{"formula": "bare (0001)-oriented ruthenium surface", "case": "C atom (in C2H5; bonded to 3 H and C) of reacted EtI (split into C2H5 (on Ru) and I (on Ru)), coverage 0.99 per nm²", "xc": "PBEsol ΔSCF on r²SCAN+rVV10 geometries", "remark": "not checked against measurements; other products may be lower", "core-level C 1s binding-energy shift (relative to C bonded to 3 H and C in gaseous EtI, after adding the adsorbate-free surface's work function) [eV]": -1.58}
{"formula": "dissociation of aqueous [TaF(OH)₄(H₂O)] into H⁺ and [TaF(OH)₅]⁻", "xc": "PBE0-D3(BJ)/SMD//B3LYP-D4 with 12 explicit outer waters", "remark": "the same calculation in ωB97M-V/SMD missed its lab check; the method's mean absolute error on like measurements is 2.2 log units", "acid dissociation constant (pKa) at 25 °C": 6.7}